Relaxed structures from a DFT study of these cases:
- interstitial O in Al3Nb (I4/mmm)
- interstitial O next to a vacancy of Al in Al3Nb (I4/mmm)
- interstitial O next to a vacancy of Nb in Al3Nb (I4/mmm)

They can include metastable forms and reference structures, such as a clean host or a free molecule. Learned potentials proposed many of the starting structures, and made any amorphous part.

A periodic cell (Al191Nb64O), relaxed in r2SCAN:
256
Lattice="0 0 -17.1583 0 -15.3384 8.5792 -15.3384 0 8.5792" pbc="T T T"
Al -1.91 -0.005 -14.996
Al 0.001 -3.84 -12.868
Nb -1.921 -1.928 -12.858
Al -3.835 -0.002 -12.869
Al -1.912 -7.689 -10.714
Al -3.831 -5.76 -10.722
Al -0.001 -5.758 -10.722
Al -5.753 -3.837 -10.724
Al -1.917 -3.838 -10.724
Al -7.675 -1.916 -10.725
Al -3.836 -1.92 -10.726
Al -5.755 -0.001 -10.726
Al -1.917 -0.002 -10.728
Al -1.854 -13.421 -8.553
Nb -3.84 -11.5 -8.556
Al -5.749 -9.586 -8.576
Nb -7.668 -7.668 -8.578
Nb -3.834 -7.667 -8.575
Al -5.752 -5.752 -8.58
Al -1.917 -5.751 -8.577
Nb -7.672 -3.833 -8.579
Nb -3.835 -3.835 -8.578
Nb 0 -3.836 -8.58
Al -9.597 -1.911 -8.587
Al -5.757 -1.92 -8.585
Al -1.916 -1.917 -8.582
Nb -7.674 0.001 -8.58
Nb -3.845 -0.009 -8.6
Al -1.918 -9.577 -8.549
Nb -15.336 -0.059 -8.505
Al -3.825 -13.421 -6.423
Al -5.753 -11.504 -6.426
Al -1.91 -11.498 -6.417
Al -7.67 -9.586 -6.433
Al -3.834 -9.582 -6.426
Al -9.587 -7.67 -6.433
Al -5.751 -7.666 -6.432
Al -1.916 -7.662 -6.426
Al -11.504 -5.755 -6.433
Al -7.67 -5.75 -6.433
Al -3.833 -5.746 -6.431
Al 0.001 -5.747 -6.432
Al -13.42 -3.838 -6.432
Al -9.589 -3.833 -6.435
Al -5.751 -3.831 -6.434
Al -1.912 -3.824 -6.432
Al -15.335 -1.924 -6.424
Al -11.506 -1.916 -6.434
Al -7.673 -1.915 -6.437
Al -3.832 -1.915 -6.442
Al -13.425 -0.001 -6.431
Al -5.755 -0.001 -6.444
Nb -5.758 -13.421 -4.285
Nb -1.92 -13.421 -4.275
Al -11.51 -11.504 -4.277
Al -7.674 -11.503 -4.286
Al -3.835 -11.502 -4.29
Nb -9.588 -9.588 -4.289
Nb -5.755 -9.582 -4.289
Nb -1.921 -9.576 -4.279
Al -11.508 -7.677 -4.282
Al -7.671 -7.668 -4.286
Al -3.835 -7.661 -4.286
Al 0.001 -7.663 -4.289
Nb -13.421 -5.757 -4.288
Nb -9.587 -5.754 -4.289
Nb -5.75 -5.746 -4.288
Nb -1.917 -5.74 -4.285
Al -11.502 -3.838 -4.29
Al -7.668 -3.834 -4.287
Al -3.826 -3.817 -4.28
Al 0 -3.821 -4.285
Nb -13.415 -1.925 -4.284
Nb -9.584 -1.918 -4.29
Nb -5.752 -1.916 -4.29
Nb -1.905 -1.888 -4.282
Al -15.336 -0.003 -4.291
Al -11.502 0.001 -4.295
Al -7.664 0.001 -4.29
Al -3.84 -0.004 -4.331
Al -9.599 -15.333 -2.143
Al -11.542 -13.421 -2.146
Al -7.675 -13.421 -2.146
Al -3.836 -13.421 -2.149
Al -13.553 -11.621 -2.149
Al -9.599 -11.509 -2.143
Al -5.755 -11.502 -2.147
Al -1.917 -11.501 -2.149
Al -15.322 -9.608 -2.139
Al -11.548 -9.629 -2.144
Al -7.675 -9.588 -2.146
Al -3.836 -9.584 -2.146
Al -13.422 -7.672 -2.145
Al -9.601 -7.683 -2.144
Al -5.753 -7.666 -2.145
Al -1.917 -7.666 -2.145
Al -11.504 -5.755 -2.144
Al -7.669 -5.751 -2.144
Al -3.831 -5.744 -2.143
Al -0.001 -5.745 -2.143
Al -13.42 -3.837 -2.146
Al -9.586 -3.836 -2.144
Al -5.738 -3.821 -2.142
Al -1.912 -3.815 -2.135
Al -15.336 -1.919 -2.147
Al -11.501 -1.918 -2.147
Al -7.67 -1.919 -2.143
Al -3.798 -1.864 -2.143
Al -13.418 -0.002 -2.149
Al -9.582 0.001 -2.145
Al -5.749 -0.013 -2.142
Nb -11.515 -15.329 0.005
Al -13.491 -13.421 -0.04
Al -9.598 -13.421 -0.005
Al -5.754 -13.421 -0.007
Al -1.916 -13.421 -0.008
Nb -11.515 -11.513 0.005
Nb -7.674 -11.504 -0.001
Nb -3.845 -11.495 -0.021
Al -13.417 -9.583 -0.004
Al -9.597 -9.592 -0.008
Al -5.757 -9.584 -0.006
Al -1.916 -9.587 -0.003
Nb -15.336 -7.661 0.005
Nb -11.504 -7.667 0.001
Nb -7.672 -7.67 0
Nb -3.835 -7.669 0.001
Nb 0 -7.668 0
Al -13.42 -5.751 0.002
Al -9.587 -5.754 -0.001
Al -5.752 -5.752 -0.001
Al -1.917 -5.752 0.002
Nb -11.501 -3.837 0
Nb -7.668 -3.836 0.001
Nb -3.834 -3.837 0.004
Al -13.418 -1.919 -0.002
Al -9.585 -1.92 0.001
Al -5.749 -1.917 0.003
Al -1.918 -1.927 0.03
Nb -15.331 -0.009 -0.027
Nb -11.497 -0.004 -0.008
Nb -7.67 -0.002 0.004
Nb -3.84 -0.004 0.023
Nb -15.336 -11.444 0.074
Al -9.593 -15.334 2.143
Al -1.913 -15.33 2.113
Al -11.516 -13.421 2.14
Al -7.669 -13.421 2.143
Al -3.834 -13.421 2.108
Al -13.425 -11.503 2.148
Al -9.593 -11.508 2.143
Al -5.755 -11.503 2.135
Al -1.913 -11.512 2.113
Al -11.506 -9.588 2.145
Al -7.673 -9.589 2.142
Al -3.832 -9.588 2.137
Al -13.42 -7.666 2.147
Al -9.589 -7.67 2.144
Al -5.751 -7.673 2.146
Al -1.912 -7.68 2.147
Al -7.67 -5.754 2.146
Al -3.833 -5.758 2.148
Al 0.001 -5.757 2.147
Al -11.504 -5.749 2.146
Al -13.423 -3.829 2.145
Al -9.587 -3.834 2.147
Al -5.751 -3.838 2.147
Al -15.335 -1.908 2.141
Al -11.505 -1.916 2.144
Al -7.67 -1.918 2.147
Al -9.589 -0.001 2.145
Al -15.333 -13.421 2.154
Al -15.335 -9.579 2.156
Al -1.916 -3.842 2.153
Al -3.834 -1.921 2.153
Al -5.753 0 2.153
Nb -1.929 -13.421 4.113
Al -3.84 -11.5 4.249
Nb -13.415 -13.421 4.299
Nb -9.577 -13.421 4.293
Nb -5.741 -13.421 4.296
Al -15.336 -11.501 4.288
Al -11.502 -11.504 4.284
Al -7.664 -11.505 4.289
Nb -13.415 -9.578 4.296
Nb -9.584 -9.586 4.289
Nb -5.752 -9.588 4.29
Nb -1.905 -9.616 4.298
Al -11.502 -7.666 4.289
Al -7.668 -7.67 4.293
Al -3.826 -7.687 4.3
Al 0 -7.683 4.295
Nb -9.587 -5.75 4.291
Nb -5.75 -5.758 4.292
Nb -1.917 -5.764 4.294
Nb -13.421 -5.747 4.291
Al -11.508 -3.827 4.298
Al -7.671 -3.836 4.293
Al -3.835 -3.842 4.294
Nb -13.424 -1.915 4.282
Nb -9.588 -1.916 4.29
Nb -5.755 -1.921 4.29
Al -11.51 0 4.302
Al -7.674 -0.001 4.293
O -2.04 -13.421 6.26
Al -15.335 -13.421 6.429
Al -11.5 -13.421 6.431
Al -7.655 -13.421 6.445
Al -13.418 -11.501 6.43
Al -9.582 -11.505 6.434
Al -5.749 -11.49 6.437
Al -15.336 -9.584 6.433
Al -11.501 -9.586 6.432
Al -7.67 -9.585 6.436
Al -3.798 -9.64 6.436
Al -13.42 -7.666 6.433
Al -9.586 -7.667 6.435
Al -5.738 -7.683 6.437
Al -7.669 -5.753 6.435
Al -11.504 -5.749 6.435
Al -13.422 -3.832 6.435
Al -9.601 -3.821 6.435
Al -15.322 -1.896 6.44
Al -11.548 -1.874 6.435
Al -1.778 -15.271 6.502
Al -3.909 -13.421 6.501
Al -1.778 -11.571 6.502
Al -13.418 -13.421 8.57
Al -9.586 -13.421 8.582
Al -5.757 -13.421 8.628
Nb -15.331 -11.495 8.553
Nb -11.497 -11.5 8.571
Nb -7.67 -11.501 8.583
Al -13.418 -9.584 8.577
Al -9.585 -9.584 8.581
Nb -11.501 -7.667 8.579
Al -13.42 -5.753 8.581
Al -9.587 -5.75 8.578
Nb -15.336 -3.843 8.584
Nb -11.504 -3.836 8.58
Al -13.417 -1.921 8.575
Al -13.415 -15.333 10.711
Al -15.334 -13.421 10.688
Al -11.504 -13.421 10.718
Al -7.675 -13.421 10.732
Al -13.415 -11.509 10.711
Al -9.589 -11.503 10.724
Al -15.335 -9.595 10.72
Al -11.505 -9.588 10.724
Al -13.423 -7.675 10.725
Nb -13.388 -13.421 12.808
Al -15.321 -15.296 12.853
Nb -9.589 -13.421 12.87
Al -15.321 -11.546 12.853
Nb -13.424 -9.589 12.861
Al -13.553 -15.222 15.009

A periodic cell (Al192Nb63O), relaxed in r2SCAN:
256
Lattice="0 0 -17.1583 0 -15.3384 8.5792 -15.3384 0 8.5792" pbc="T T T"
Al 0 -1.939 -15
Al -1.939 0 -15
Nb -1.918 -5.753 -12.866
Al 0 -3.838 -12.876
Nb -5.753 -1.918 -12.866
Nb -1.912 -1.912 -12.878
Al -3.838 0 -12.876
Al 0 0 -12.928
Al 0 -9.601 -10.733
Al -1.917 -7.675 -10.724
Al -3.834 -5.753 -10.723
Al 0 -5.756 -10.724
Al -5.753 -3.834 -10.723
Al -1.916 -3.838 -10.724
Al -7.675 -1.917 -10.724
Al -3.838 -1.916 -10.724
Al 0 -1.914 -10.727
Al -9.601 0 -10.733
Al -5.756 0 -10.724
Al -1.914 0 -10.727
Nb -3.831 -11.507 -8.576
Nb 0 -11.524 -8.581
Al -1.921 -9.591 -8.58
Nb -3.834 -7.67 -8.579
Nb 0 -7.682 -8.58
Al -5.752 -5.752 -8.579
Al -1.917 -5.756 -8.579
Nb -11.507 -3.831 -8.576
Nb -7.67 -3.834 -8.579
Nb -3.833 -3.833 -8.578
Nb 0 -3.836 -8.582
Al -9.591 -1.921 -8.58
Al -5.756 -1.917 -8.579
Al -1.919 -1.919 -8.584
Nb -11.524 0 -8.581
Nb -7.682 0 -8.58
Nb -3.836 0 -8.582
Nb 0 0 -8.589
Al -1.866 -13.472 -8.534
Al -13.472 -1.866 -8.534
Al -3.841 -13.411 -6.439
Al 0 -13.399 -6.421
Al -5.755 -11.502 -6.433
Al -1.927 -11.498 -6.439
Al -7.67 -9.586 -6.434
Al -3.837 -9.584 -6.433
Al 0 -9.592 -6.43
Al -9.586 -7.67 -6.434
Al -5.753 -7.669 -6.434
Al -1.918 -7.672 -6.434
Al -11.502 -5.755 -6.433
Al -7.669 -5.753 -6.434
Al -3.835 -5.753 -6.434
Al 0 -5.756 -6.435
Al -13.411 -3.841 -6.439
Al -9.584 -3.837 -6.433
Al -5.753 -3.835 -6.434
Al -1.918 -3.839 -6.436
Al -11.498 -1.927 -6.439
Al -7.672 -1.918 -6.434
Al -3.839 -1.918 -6.436
Al 0 -1.925 -6.447
Al -13.399 0 -6.421
Al -9.592 0 -6.43
Al -5.756 0 -6.435
Al -1.925 0 -6.447
Al 0 0 -4.386
Nb -5.753 -13.421 -4.287
Nb -1.912 -13.426 -4.298
Al -11.505 -11.505 -4.283
Al -7.67 -11.503 -4.288
Al -3.834 -11.505 -4.29
Al 0 -11.5 -4.297
Nb -9.587 -9.587 -4.289
Nb -5.751 -9.587 -4.288
Nb -1.918 -9.585 -4.287
Al -11.503 -7.67 -4.288
Al -7.669 -7.669 -4.288
Al -3.836 -7.669 -4.288
Al 0 -7.668 -4.289
Nb -13.421 -5.753 -4.287
Nb -9.587 -5.751 -4.288
Nb -5.751 -5.751 -4.289
Nb -1.918 -5.752 -4.293
Al -11.505 -3.834 -4.29
Al -7.669 -3.836 -4.288
Al -3.833 -3.833 -4.283
Al 0 -3.837 -4.293
Nb -13.426 -1.912 -4.298
Nb -9.585 -1.918 -4.287
Nb -5.752 -1.918 -4.293
Nb -1.913 -1.913 -4.282
Al -11.5 0 -4.297
Al -7.668 0 -4.289
Al -3.837 0 -4.293
Al 0 -5.738 -2.154
Al 0 -1.907 -2.156
Al -5.738 0 -2.154
Al -1.907 0 -2.156
Al -11.519 -13.419 -2.131
Al -7.675 -13.422 -2.145
Al -3.838 -13.422 -2.144
Al 0 -13.424 -2.147
Al -13.419 -11.519 -2.131
Al -9.588 -11.507 -2.145
Al -5.753 -11.504 -2.144
Al -1.916 -11.5 -2.144
Al -11.507 -9.588 -2.145
Al -7.67 -9.587 -2.144
Al -3.834 -9.585 -2.144
Al 0 -9.582 -2.145
Al -13.422 -7.675 -2.145
Al -9.587 -7.67 -2.144
Al -5.752 -7.668 -2.144
Al -1.917 -7.664 -2.145
Al -11.504 -5.753 -2.144
Al -7.668 -5.752 -2.144
Al -3.832 -5.75 -2.145
Al -13.422 -3.838 -2.144
Al -9.585 -3.834 -2.144
Al -5.75 -3.832 -2.145
Al -1.919 -3.819 -2.131
Al -11.5 -1.916 -2.144
Al -7.664 -1.917 -2.145
Al -3.819 -1.919 -2.131
Al -13.424 0 -2.147
Al -9.582 0 -2.145
O 0 0 -1.603
Al -13.472 -13.472 0.045
Al -9.591 -13.418 -0.001
Al -5.756 -13.421 0
Al -1.919 -13.42 -0.004
Nb -11.507 -11.507 0.003
Nb -7.67 -11.504 0
Nb -3.833 -11.505 0.001
Nb 0 -11.503 -0.003
Al -13.418 -9.591 -0.001
Al -9.588 -9.588 -0.001
Al -5.752 -9.587 0
Al -1.917 -9.582 0
Nb -11.504 -7.67 0
Nb -7.669 -7.669 0
Nb -3.834 -7.668 0
Nb 0 -7.656 -0.001
Al -13.421 -5.756 0
Al -9.587 -5.752 0
Al -5.75 -5.75 -0.001
Al -1.921 -5.747 -0.001
Nb -11.505 -3.833 0.001
Nb -7.668 -3.834 0
Nb -3.831 -3.831 0.003
Nb 0 -3.814 -0.001
Al -13.42 -1.919 -0.004
Al -9.582 -1.917 0
Al -5.747 -1.921 -0.001
Al -1.866 -1.866 0.045
Nb -11.503 0 -0.003
Nb -7.656 0 -0.001
Nb -3.814 0 -0.001
Al -11.498 -13.411 2.14
Al -7.672 -13.42 2.145
Al -3.839 -13.421 2.143
Al 0 -13.413 2.132
Al -13.411 -11.498 2.14
Al -9.584 -11.502 2.146
Al -5.753 -11.503 2.146
Al -1.918 -11.499 2.143
Al -11.502 -9.584 2.146
Al -7.669 -9.586 2.145
Al -3.835 -9.586 2.146
Al 0 -9.582 2.144
Al -13.42 -7.672 2.145
Al -9.586 -7.669 2.145
Al -5.753 -7.67 2.145
Al -1.918 -7.667 2.145
Al -11.503 -5.753 2.146
Al -7.67 -5.753 2.145
Al -3.837 -5.755 2.146
Al 0 -5.747 2.149
Al -13.421 -3.839 2.143
Al -9.586 -3.835 2.146
Al -5.755 -3.837 2.146
Al -1.927 -3.841 2.14
Al -11.499 -1.918 2.143
Al -7.667 -1.918 2.145
Al -3.841 -1.927 2.14
Al -13.413 0 2.132
Al -9.582 0 2.144
Al -5.747 0 2.149
Nb -13.426 -13.426 4.281
Nb -9.585 -13.421 4.292
Nb -5.752 -13.421 4.286
Nb -1.913 -13.426 4.297
Al -11.505 -11.505 4.289
Al -7.669 -11.503 4.291
Al -3.833 -11.505 4.297
Al 0 -11.502 4.287
Nb -13.421 -9.585 4.292
Nb -9.587 -9.587 4.291
Nb -5.751 -9.587 4.29
Nb -1.918 -9.587 4.286
Al -11.503 -7.669 4.291
Al -7.669 -7.669 4.291
Al -3.836 -7.67 4.291
Al 0 -7.67 4.29
Nb -13.421 -5.752 4.286
Nb -9.587 -5.751 4.29
Nb -5.751 -5.751 4.291
Al -11.505 -3.833 4.297
Al -7.67 -3.836 4.291
Al -3.834 -3.834 4.289
Nb -13.426 -1.913 4.297
Nb -9.587 -1.918 4.286
Al -11.502 0 4.287
Al -7.67 0 4.29
Al -11.5 -13.422 6.435
Al -7.664 -13.422 6.434
Al -3.819 -13.419 6.448
Al 0 -13.432 6.423
Al -13.422 -11.5 6.435
Al -9.585 -11.504 6.435
Al -5.75 -11.507 6.434
Al -1.919 -11.519 6.448
Al -11.504 -9.585 6.435
Al -7.668 -9.587 6.435
Al -3.832 -9.588 6.434
Al -13.422 -7.664 6.434
Al -9.587 -7.668 6.435
Al -5.752 -7.67 6.435
Al -11.507 -5.75 6.434
Al -7.67 -5.752 6.435
Al -13.419 -3.819 6.448
Al -9.588 -3.832 6.434
Al -11.519 -1.919 6.448
Al -13.432 0 6.423
Al -13.42 -13.42 8.575
Al -9.582 -13.421 8.579
Al -5.747 -13.418 8.578
Nb -11.505 -11.505 8.581
Nb -7.668 -11.504 8.58
Al -13.421 -9.582 8.579
Al -9.587 -9.587 8.579
Al -5.75 -9.588 8.578
Nb -11.504 -7.668 8.58
Nb -7.669 -7.669 8.58
Al -13.418 -5.747 8.578
Al -9.588 -5.75 8.578
Al -11.499 -13.421 10.723
Al -7.667 -13.42 10.724
Al -13.421 -11.499 10.723
Al -9.586 -11.503 10.725
Al -11.503 -9.586 10.725
Al -13.42 -7.667 10.724
Nb -13.426 -13.426 12.876
Nb -9.587 -13.421 12.866
Nb -13.421 -9.587 12.866
